Within PBEsol, a neutral sulfur-on-selenium antisite (site 2 of 3) in ordered ZnS0.25Se0.75 (space group Cm, No. 8) (32-atom cell, from the pure elements) is found to have a defect formation enthalpy ΔH_f of -0.30 eV.

Within HSE06, Cu2Ti3O8 (space group C2/m) (remark: not the ground state) is found to have a calculated maximum gap around the Fermi energy of 3.136 eV, a calculated gap between the highest occupied and lowest unoccupied levels of 3.136 eV and a largest on-site spin moment of 0.769 Bohr magnetons.

The (110) surface of FePt5 (space group P4/mmm) (5.8 Å film) was studied in PBEsol+DMFT, where its largest long-lived d-shell local moment in the paramagnetic state equals 2.882 Bohr magnetons and its max. instantaneous d moment equals 3.016 Bohr magnetons.

When bulk AlN (P63mc) is measured, the band gap is 5.9 eV. the (110) AlN surface (space group P42/mnm, No. 136) (13.1 Å film) was studied in HSE12s, where its calculated E_g equals 3.70 eV.

Cu3Ru3NbIr (space group P3m1, No. 156) was studied in LDA, where its DOS within ~0.4 eV of E_F equals 0.772 states/eV per atom.

the (100) ordered CdS0.6Se0.4 surface (space group Immm, No. 71) (5.8 Å film) was studied in HSE06 (remark: doubtful: this k-mesh is coarse for a metal), where its workfunction equals 5.07 eV.

Zr5Se2S2 (space group C2/m, No. 12) was studied in MACE-MPA-0 (machine-learned potential), where its G_H equals 32.42 GPa, its polycrystalline Young's modulus (Hill) equals 84.87 GPa, its max. Γ phonon freq. (computed cell) equals 277.9 cm^-1, its alloy formation enthalpy from the I4/m parent compounds Zr5Se4 and Zr5S4 equals 6.167 meV atom⁻¹, its polycrystalline Poisson's ratio ν (Hill average) equals 0.309 and its longitudinal sound velocity v_l (polycrystalline) equals 4.462 km/s.

Substitutional tantalum on the zinc site in chalcopyrite ZnSnAs2 (1 in 8) was studied in HSE06 (remark: doubtful: it includes the strain energy of another functional's geometry), where its energy of substitution equals 2.50 eV.

A neutral vacancy on the nitrogen sublattice (4-fold site) in PdNi3N (space group Cm, No. 8) (30-atom cell, from the pure elements) was studied in r2SCAN, where its defect formation enthalpy ΔH_f equals 0.59 eV.

Within HSE06, a neutral vacancy on the titanium sublattice (12-fold site) in Ti3B2 (space group P4/mbm, No. 127) (30-atom cell, B-rich) (remark: doubtful: it includes the strain energy of another functional's geometry) is found to have a defect formation enthalpy ΔH_f of 0.71 eV.

A neutral vacancy on the magnesium sublattice (site 1 of 3) in Mg5NiO6 (space group C2/m, No. 12) (36-atom cell) was studied in PBEsol+SOC, where its calculated maximum gap around the Fermi energy equals 2.050 eV and its calculated gap between the highest occupied and lowest unoccupied levels equals 0.000 eV.

The (010) surface of CsHS2O7 (space group P-1) (7.6 Å film) was studied in HISS+SOC, where its calculated E_g equals 8.11 eV.

the (001) Mn2Ge surface (space group I4/mmm, No. 139) (6.1 Å film) was studied in LDA, where its workfunction equals 4.56 eV.

Substitutional rubidium on the potassium site (site 2 of 2) in K2LaYO4 (space group P2/m, No. 10) (1 in 8) was studied in r2SCAN, where its energy of substitution equals 0.29 eV.

A thin film exposing the (110) face of WRu2Si (about 8 Å thick (on the ordered crystal's own axes), with Fe for the outermost Ru) was studied in HSE06, where its calculated E_g equals 0.00 eV.

Substitutional nitrogen on the carbon site (next to 4 Si) in WSi2C3 (space group P3m1, No. 156) (1 in 12) was studied in HSE06 (remark: doubtful: it includes the strain energy of another functional's geometry), where its energy of substitution equals -1.45 eV.

A thin film exposing the (100) face of V5GaAl2 (about 9 Å thick ({110} on the underlying tetragonal axes)) was studied in SCAN+rVV10, where its workfunction equals 4.63 eV.

The (110) surface of WAs (space group I41md) (4.7 Å film) was studied in r2SCAN, where its workfunction equals 4.95 eV.

Substitutional sulfur on the selenium site (site 1 of 4) in ordered Mg0.25Cd0.75Se0.5Te0.5 (space group P3m1, No. 156) (1 in 12) was studied in HSEsol, where its calculated maximum gap around the Fermi energy equals 1.102 eV and its calculated gap between the highest occupied and lowest unoccupied levels equals 1.102 eV.

Substitutional gallium on the indium site (4-fold site) in MgMnIn4S8 (space group R3m, No. 160) (1 in 8) was studied in MS0 (remark: not the ground state), where its DOS within ~0.4 eV of E_F equals 0.083 states/eV per atom, its spin polarization near the Fermi level equals 94.22 %, its net spin magnetization integrated over the cell equals 9.985 Bohr magnetons and its largest on-site spin moment equals 4.405 Bohr magnetons.

Within r2SCAN, Fr2AsOF5 (space group I4mm) is found to have an enthalpy of formation of -2.52 eV atom⁻¹.

Within r2SCAN+D3(BJ), CaZrO3 (space group Cmcm, No. 63) is found to have a m_e* of 0.80 mₑ.

Within PBEsol, Ag2CdSiS4 (space group I-42m, No. 121) is found to have an elastic constant C13 of 60.40 GPa, an elastic constant C33 of 85.65 GPa, an elastic constant C44 of 23.31 GPa, a polycrystalline Poisson's ratio ν (Hill average) of 0.378, a longitudinal sound velocity v_l (polycrystalline) of 4.474 km/s and a polycrystalline transverse sound velocity of 1.981 km/s.

Within HSE06, Ni8Cu3 (space group C2/m, No. 12) is found to have a calculated E_g of 0.00 eV.

A neutral Pt vacancy (site 5 of 5) in Ru2Pt5AgAl7 (space group Cm) (45-atom cell) was studied in r2SCAN, where its DOS within ~0.4 eV of E_F equals 0.448 states/eV per atom.

V4Al3 (space group I4/mmm, No. 139) was studied in PBEsol, where its V/N equals 14.0 Å³/atom.

Au2In2SnBi (space group R3m, No. 160) was studied in r2SCAN, where its enthalpy of formation equals -0.14 eV atom⁻¹.

NbCoC2 (space group P4/mmm, No. 123) was studied in MS-B86bl, where its calculated E_g equals 0.00 eV.

the (010) β-RbCO2 surface (11.3 Å film) was studied in sX-LDA (remark: doubtful), where its workfunction equals 4.19 eV.

the (11-20) PtPd surface (space group P-6m2, No. 187) (4.1 Å film) was studied in HSE06, where its workfunction equals 4.66 eV.

Within LDA, a neutral nitrogen interstitial in Zr4AlAs (space group P4/mcc, No. 124) (24-atom cell) is found to have a DOS within ~0.4 eV of E_F of 0.697 states/eV per atom.

Within PBEsol, MoCo3Al2 (space group P4/mmm, No. 123) is found to have a DOS within ~0.4 eV of E_F of 0.584 states/eV per atom.